Q: What does r2SCAN on HSE06 geometries give for Au on Si's site next to Ga on Si's site in diamond cubic Si in Fd-3m (charge -1, spin 1/2, about Cs symmetry, nucleus: Si with 3 Si at 2.32 to 2.36 Å and 1 Au at 2.36 Å, 4.1 Å from the atom with the most spin) (remark: rough, as it's sensitive to the k-mesh; the isotropic part lacks core polarization)?
A: The ²⁹Si Fermi contact term is 27.7 MHz and the anisotropic part b of the silicon-29 hyperfine interaction (where A∥ = a + 2b) is 1.91 MHz.

Q: What does DD-PBE0 on HSE06 geometries give for a defect pair of substitutional vanadium on the Si site and substitutional Sc on the Si site in 4H-silicon carbide (4H polytype, charge -1, spin 1/2, on the quasi-cubic site of Si and the quasi-cubic site of Si, about C1 symmetry, nucleus: Si with 4 C at 1.83 to 1.90 Å, 3.15 Å from the atom with the most spin) (remark: the isotropic part lacks core polarization)?
A: The ²⁹Si Fermi contact term is -27.9 MHz and the anisotropic part b of the silicon-29 hyperfine interaction (where A∥ = a + 2b) is -1.38 MHz.

Q: What does r2SCAN on HSE06 geometries give for the Kᵢ-Ge_Si complex in α-quartz silica (charge 0, spin 1/2, about C1 symmetry, nucleus: Si with 4 O at 1.60 to 1.65 Å, 3.3 Å from the atom with the most spin) (remark: this charge is never the stable one; the isotropic part lacks core polarization)?
A: The ²⁹Si Fermi contact term is -4.98 MHz and the anisotropic part b of the silicon-29 hyperfine interaction (where A∥ = a + 2b) is -0.66 MHz.

Task: estimate the r2SCAN on HSE06 geometries result for the Ti_Hf-N_O complex in zircon-type hafnium silicate (charge 0, spin 1/2, about Cs symmetry, nucleus: Si with 3 O at 1.62 to 1.63 Å and 1 N at 1.73 Å, 1.73 Å from the atom with the most spin) (remark: the isotropic part lacks core polarization).
Answer: ²⁹Si Fermi contact term 34.1 MHz and anisotropic part b of the silicon-29 hyperfine interaction (where A∥ = a + 2b) 1.04 MHz

Q: What does hybrid DFT (HSE06) give for an Ag_Si center in zinc-blende SiGe (an ordered alloy, charge -2, spin 1/2, about C1 symmetry, nucleus: Si with 4 Ge at 2.39 to 2.41 Å, 6.06 Å from the atom with the most spin) (remark: the isotropic part lacks core polarization)?
A: The ²⁹Si Fermi contact term is -20.3 MHz and the anisotropic part b of the silicon-29 hyperfine interaction (where A∥ = a + 2b) is -3.20 MHz.

Task: estimate the PBEsol on HSE06 geometries result for a Se_N center in beta-silicon nitride in No. 176 (charge -2, spin 1/2, on the N site with 3 Si at a mean 1.74 Å, about C1 symmetry, nucleus: Si with 4 N at 1.70 to 1.75 Å, 5.51 Å from the atom with the most spin) (remark: this charge is never the stable one; the isotropic part lacks core polarization).
Answer: ²⁹Si Fermi contact term -17.3 MHz and anisotropic part b of the silicon-29 hyperfine interaction (where A∥ = a + 2b) -0.94 MHz